{"compound": "BiSbTe3", "space_group": "P2/m", "system": "vacancy-mediated tellurium self-diffusion, ion charge: -2, path: the easiest", "method": "HSE06 on a learned potential's paths", "migration barrier [eV]": 1.18}
{"compound": "C8H20Cl4N2Pb", "space_group": "P21/c", "system": "chlorine-site oxygen (O_Cl), Wyckoff 4e, x = 0.23, y = 0.07, z = 0.15, equilibrated with the competing phases the compound would decompose into", "method": "r²SCAN+rVV10 with HSE06 band edges", "remark": "further charges may be stable; By its imaginary polar vibration the perfect crystal would distort at 0 K, and these numbers are for the undistorted form", "defect formation energy with E_F halfway between the VBM and CBM [eV]": 1.00}